DFT results

Crystal & System & Functional & Remark & Indium-115 quadrupolar coupling C_Q [MHz] & Quadrupolar asymmetry \\
\hline
low-density non-crystalline InGaZnO₄ (mass density 5.24 g/cm³) & In atom (bonded to 6 O; to 5 O without the defect; 3.34 Å from the defect) at an O vacancy (charge +2; the missing O was bonded to 2 In and 2 Zn; nearest metals Zn at 2.3 Å, In at 2.5 Å, Zn at 3.1 Å, Ga at 3.3 Å and In at 3.3 Å) & r2SCAN & such values missed their lab check, which had only other elements; a learned potential made the glass & 309 & 0.71 \\